Calculated properties

PBEsol ΔSCF on r²SCAN+rVV10 geometries predicts that a surface Ge atom (bonded to 3 Ge, and to O of the adsorbate; 0.5 Å below the adsorbate-free surface's top heavy atom) beside the adsorbed product of the step MoO2Cl* → MoO2* + Cl* (earlier: MoO2Cl2 dissociates at its bond to Cl) on bare (100)-oriented germanium surface with asymmetric dimers in a primitive (2×2) pattern (adsorbed at a surface density of 0.78 × 10¹⁴ per cm²) (remark: its lab check passed, but had no case like this; a 3p hole stands in for the 3d one; the product may have lower forms) has a core-level Ge 3d5/2 binding energy (from the vacuum level of the adsorbate-free surface, calibrated to one measured line) of 34.18 eV and a core-level Ge 3d5/2 binding-energy shift (relative to the substrate's own line) of 0.35 eV.